DFT results

Compound, Space group, System, Theory, Remark, Result
TiTaO4, No. 65, "neutral V_Ti, 24-atom cell", DFT (PBEsol), doubtful, DOS near EF (about ±0.4 eV) 0.000 states/eV per atom
CaMgC4(010) slab, No. 8, 7.4 Å film, HSE06@PBE, -, theoretical energy gap 4.11 eV
VZn3(111) slab, No. 221, 8.7 Å film, LDA (VWN), doubtful: it includes the strain energy of another functional's geometry, surface formation energy 2.12 J/m2
InPbAl4, No. 10, -, DFT (PBE), -, average volume per atom 21.7 Å3/atom
1T'-molybdenum ditelluride, -, "2D slab, 1 layer", r²SCAN+D3(BJ), -, average nearest-neighbor distance ⟨dNN⟩ 2.732 Å; thickness between the outermost atoms 4.104 Å; lattice constant a 3.457 Å; b lattice parameter 6.328 Å
InGa2N3, P3m1, "Cd substituting for In (site 1 of 2), 1 in 6", r2SCAN meta-GGA, doubtful: it includes the strain energy of another functional's geometry, ΔE_sub 2.25 eV
MgCd2ZnS3O, No. 6, -, DFT (PBE), -, average volume per atom 21.9 Å3/atom
B20 nickel monosilicide, -, -, vdW-DF-C09, -, DOS near EF (about ±0.2 eV) 0.326 states/eV per atom
AlIn7P3As2Sb3, No. 6, -, PET-OMAD-S (machine-learned potential), -, ΔEf -0.15 eV atom⁻¹
ordered CdS0.5Se0.5, No. 156, "neutral V_S, 36-atom cell, from the pure elements", PBE+D3(BJ), doubtful: it includes the strain energy of another functional's geometry, defect formation enthalpy ΔHf 3.03 eV
Y2PF3, No. 65, "C_P, 1 in 4", r2SCAN meta-GGA, -, lattice constant a 7.871 Å; b lattice parameter 8.596 Å; lattice constant c 4.071 Å; average bond length at the dopant site (4 nearest neighbors) 2.547 Å; relative change in volume per atom -3.886 %
Al3InC2O2, No. 156, -, DFT (PBE), doubtful: it includes the strain energy of another functional's geometry, ΔEf -0.84 eV atom⁻¹
Ag3SnP7, P21/m, "(010) surface, 5.5 Å film", DFT-LDA, -, E_vac − EF 5.55 eV
RuIr(11-20) slab, No. 187, 6.8 Å film, DFT (PBEsol), -, DOS near EF (about ±0.2 eV) 1.399 states/eV per atom
Cr3GeN(100) slab, No. 113, 7.9 Å film, DFT-LDA, doubtful: it includes the strain energy of another functional's geometry, surface formation energy 2.64 J/m2
iron(III) chloride, -, 2D slab, DFT (PBEsol), not the ground state, average nearest-neighbor distance ⟨dNN⟩ 2.375 Å; thickness between the outermost atoms 2.739 Å; lattice constant a 6.048 Å; mean interatomic distance between iron and its 6 nearest neighbouring atoms 2.375 Å